With r²SCAN, we obtain for Fe3Zn5 [Cmmm] a formation enthalpy of -0.01 eV atom⁻¹. With r²SCAN, we obtain for CuMg3O4 [I4/mmm] a formation enthalpy of -2.40 eV atom⁻¹.